At the DFT-HSE06 level, As_Ga near the Al<sub>2</sub>O<sub>3</sub>/cation-terminated In<sub>0.5</sub>Ga<sub>0.5</sub>As(001) interface (9.3 Å into the In0.5Ga0.5As from interface 2, the lower cation-terminated (001) face of In0.5Ga0.5As against Al2O3, at a site bonded to 4 As) (remark: one site in one model) shows a net spin magnetic moment in charge state 0 of 0.00 μB, a shortest bond distance from the As atom, to a neighboring As, charge state 0 of 2.573 Å and a Q(As) from IAO analysis, charge state 0 of 0.21 e.
At the DFT-HSE06 level, an interstitial O defect in the near-interface region of a SiO<sub>2</sub>/4H-SiC(1-100) stack (0.0 Å into the 4H-SiC from interface 2, bonded to 1 C + 1 Si at charge +1, bonded to 2 Si at charge -2) (remark: one site in one model; the defect moves or rebonds away from this site) shows a net spin magnetic moment in charge state -2 of 0.00 μB, a length of the shortest bond formed by the O atom, with Si, charge state -2 of 1.601 Å and a Q(O) from IAO analysis, charge state -2 of -0.91 e.
At the DFT-HSE06 level, a regular Si atom (as a self-trapping site) near the interface of amorphous HfO2 on amorphous SiO2 (2.2 Å into the amorphous SiO2 from interface 1, at a site bonded to 4 O) (remark: one site in one model) shows a net spin magnetic moment in charge state -1 of 1 μB and a largest Hirshfeld atomic magnetic moment, on Si, in charge state -1 of 0.59 μB.
According to DFT-HSE06, Ga vacancy near the pseudomorphic Al<sub>0.25</sub>Ga<sub>0.75</sub>N/GaN(0001) interface (1.0 Å into the Al0.25Ga0.75N from interface 2, the N face, (000-1), of GaN against Al0.25Ga0.75N, at a site bonded to 4 N) (remark: one site in one model) has a net spin magnetic moment in charge state -3 of 0.00 μB and a nearest N–N spacing across the vacancy for q = -3 of 3.53 Å.
According to DFT-HSE06, an O vacancy decorated with 2 H atoms in the interfacial region of orthorhombic Hf<sub>0.5</sub>Zr<sub>0.5</sub>O<sub>2</sub>(100) on amorphous SiO<sub>2</sub> (5.7 Å into the amorphous SiO2 from interface 1) (remark: one site in one model; the passivant doesn't stay bonded at the defect) has a net spin magnetic moment in charge state +4 of 0.00 μB.
At the DFT-HSE06 level, interstitial H near the interface of SiO<sub>2</sub> on Si<sub>0.5</sub>Ge<sub>0.5</sub>(001) strained to Si (1.1 Å into the amorphous SiO2 from interface 2, bonded to 1 O at charge +1, bonded to 1 Si at charge -1) (remark: one site in one model) shows a net spin magnetic moment in charge state -1 of 0.00 μB, a length of the shortest bond formed by the H atom, with Si, charge state -1 of 1.508 Å and a Q(H) from IAO analysis, charge state -1 of -0.23 e.
According to DFT-HSE06, an extra hydrogen atom in an interstitial position near the boundary between Al<sub>2</sub>O<sub>3</sub> (amorphous) and In<sub>2</sub>O<sub>3</sub>(001) (bixbyite) (2.6 Å into the bixbyite In2O3 from interface 2, bonded to 1 O at charge +1, bonded to 1 In at charge -1) (remark: one site in one model) has a net spin magnetic moment in charge state 0 of 1 μB, a Q(H) from IAO analysis, charge state 0 of 0.06 e and a largest Hirshfeld atomic magnetic moment, on H, in charge state 0 of 0.43 μB.
According to DFT-HSE06, interstitial H near the interface of amorphous Al2O3 on ZnO(11-20) (1.8 Å into the amorphous Al2O3 from interface 1, bonded to 1 O at charge +1, bonded to 1 Al at charge -1) (remark: one site in one model) has a net spin magnetic moment in charge state +1 of 0.00 μB, a length of the shortest bond formed by the H atom, with O, charge state +1 of 0.991 Å and a Q(H) from IAO analysis, charge state +1 of 0.39 e.
At the DFT-HSE06 level, an O vacancy with added 2 F near the interface of SiO2 on relaxed Si0.25Ge0.75(001) (0.0 Å into the amorphous SiO2 from interface 1) (remark: one site in one model) shows a net spin magnetic moment in charge state 0 of 0.00 μB.
According to DFT-HSE06, V_Ga–3H near the a-Al<sub>2</sub>O<sub>3</sub>/a-InGaZnO<sub>4</sub> interface (2.2 Å into the amorphous InGaZnO4 from interface 1) (remark: one site in one model) has a net spin magnetic moment in charge state +4 of 2 μB and a largest Hirshfeld atomic magnetic moment, on O, in charge state +4 of 1.01 μB.
At the DFT-HSE06 level, the Ge_Al substitutional at a three-N-backed Al dangling-bond site near a Si<sub>3</sub>N<sub>4</sub>/polar-face Al<sub>0.25</sub>Ga<sub>0.75</sub>N interface (0.7 Å into the Al0.25Ga0.75N from interface 1, the metal face, (0001), of Al0.25Ga0.75N against Si3N4) (remark: one site in one model; the defect moves or rebonds away from this site) shows a net spin magnetic moment in charge state +2 of 0.00 μB, a length of the shortest bond formed by the Ge atom, with N, charge state +2 of 1.854 Å and a Q(Ge) from IAO analysis, charge state +2 of 1.29 e.
According to DFT-HSE06, a Si vacancy near the interface of HfO2/SiO2 on Si(110) (6.5 Å into the Si from interface 4, the lower (110) face of Si against SiO2, at a site bonded to 4 Si) (remark: one site in one model) has a net spin magnetic moment in charge state -2 of 0.00 μB and a nearest Si–Si spacing across the vacancy for q = -2 of 2.46 Å.
According to DFT-HSE06, V_Ge near the interface of HfO<sub>2</sub>/SiO<sub>2</sub> on Si<sub>0.75</sub>Ge<sub>0.25</sub>(001) strained to Si (1.7 Å into the Si0.75Ge0.25 from interface 4, the lower (001) face of Si0.75Ge0.25 against SiO2, at a site bonded to 4 Si) (remark: one site in one model; the defect moves or rebonds away from this site) has a net spin magnetic moment in charge state -1 of 1 μB, a nearest Si–Si spacing across the vacancy for q = -1 of 2.42 Å and a largest Hirshfeld atomic magnetic moment, on Si, in charge state -1 of 0.33 μB.
According to DFT-HSE06, a near-interface Si vacancy in SiO<sub>2</sub>/Si(111) (4.9 Å into the Si from interface 1, at a site bonded to 4 Si) (remark: one site in one model; the defect moves or rebonds away from this site) has a net spin magnetic moment in charge state -2 of 0.00 μB and a nearest Si–Si spacing across the vacancy for q = -2 of 2.43 Å.
According to DFT-HSE06, substitutional carbon (C_O) with additional fluorine near the a-SiO<sub>2</sub>/a-InGaZnO<sub>4</sub> heterointerface (1.7 Å into the amorphous InGaZnO4 from interface 1) (remark: one site in one model) has a net spin magnetic moment in charge state +1 of 0.00 μB.
According to DFT-HSE06, nitrogen vacancy near the SiO<sub>2</sub>/GaN(1-100) interface (6.2 Å into the GaN from interface 1, at a site bonded to 4 Ga) (remark: one site in one model) has a net spin magnetic moment in charge state +2 of 1 μB, a nearest Ga–Ga spacing across the vacancy for q = +2 of 3.47 Å and a largest Hirshfeld atomic magnetic moment, on Ga, in charge state +2 of 0.16 μB.
According to DFT-HSE06, an N dangling bond (backed by two Si) with Se in place of the N near the interface of SiO2 on Si3N4 (4.4 Å into the amorphous Si3N4 from interface 1) (remark: one site in one model) has a net spin magnetic moment in charge state 0 of 0.00 μB, a length of the shortest bond formed by the Se atom, with Si, charge state 0 of 2.229 Å and a Q(Se) from IAO analysis, charge state 0 of -0.33 e.
At the DFT-HSE06 level, a near-interface Si dangling bond (back-bonds to 2 Si, 1 O) with its Si replaced by As, Al<sub>2</sub>O<sub>3</sub> on Si(001) (0.6 Å into the Si from interface 2, the lower (001) face of Si against Al2O3) (remark: one site in one model) shows a net spin magnetic moment in charge state 0 of 0.00 μB, a length of the shortest bond formed by the As atom, with O, charge state 0 of 2.026 Å and a Q(As) from IAO analysis, charge state 0 of 0.31 e.
At the DFT-HSE06 level, an adatom of Zr on free-standing monolayer ZrNCl (β) (remark: the same atoms are lower as another defect; such sites, shapes and spins missed their lab check) shows a total magnetic moment (spin only) in charge state +2 of 2 μB and a total magnetic moment (spin only) in charge state +1 of 1 μB.
According to DFT-HSE06, the intralayer interstitial W_i in unsupported monolayer WSi<sub>2</sub>N<sub>4</sub> (remark: the same atoms are lower as another defect; such sites, shapes and spins missed their lab check) has a total magnetic moment (spin only) in charge state +2 of 0.0 μB, a total magnetic moment (spin only) in charge state +1 of 1 μB, a total magnetic moment (spin only) in charge state 0 of 0.0 μB, a total magnetic moment (spin only) in charge state -1 of 1 μB and a total magnetic moment (spin only) in charge state -2 of 0.0 μB.
According to DFT-HSE06, In interstitial near the amorphous Al<sub>2</sub>O<sub>3</sub>/amorphous InGa<sub>3</sub>Zn<sub>2</sub>O<sub>8</sub> interface (1.7 Å into the amorphous InGa3Zn2O8 from interface 1, bonded to 5 O at charge +3, bonded to 3 O + 1 Zn at charge +1) (remark: one site in one model) has a net spin magnetic moment in charge state +2 of 1 μB, a length of the shortest bond formed by the In atom, with O, charge state +2 of 2.071 Å, a Q(In) from IAO analysis, charge state +2 of 0.83 e and a largest Hirshfeld atomic magnetic moment, on In, in charge state +2 of 0.41 μB.
According to DFT-HSE06, O on N's site with added H near the interface of Al2O3 on GaN(0001) (4.1 Å into the GaN from interface 1, the Ga face, (0001), of GaN against Al2O3) (remark: one site in one model; the passivant doesn't stay bonded at the defect) has a net spin magnetic moment in charge state 0 of 0.00 μB.
At the DFT-HSE06 level, H interstitial near the amorphous La<sub>2</sub>O<sub>3</sub>/amorphous SiO<sub>2</sub> interface (3.0 Å into the amorphous La2O3 from interface 2, bonded to 1 La + 1 O at charge +1, bonded to 3 La at charge -1) (remark: one site in one model; the H stays a proton, with its electrons on the stack's own atoms) shows a net spin magnetic moment in charge state 0 of 1 μB, a length of the shortest bond formed by the H atom, with O, charge state 0 of 0.991 Å, a Q(H) from IAO analysis, charge state 0 of 0.30 e and a largest Hirshfeld atomic magnetic moment, on La, in charge state 0 of 0.26 μB.
According to DFT-HSE06, a single oxygen vacancy near the interface between (100)-oriented orthorhombic HfO<sub>2</sub> and the amorphous Al<sub>2</sub>O<sub>3</sub> beneath it (4.2 Å into the amorphous Al2O3 from interface 1, at a site bonded to 3 Al) (remark: one site in one model) has a net spin magnetic moment in charge state +1 of 1 μB, a nearest Al–Al spacing across the vacancy for q = +1 of 3.50 Å and a largest Hirshfeld atomic magnetic moment, on Al, in charge state +1 of 0.46 μB.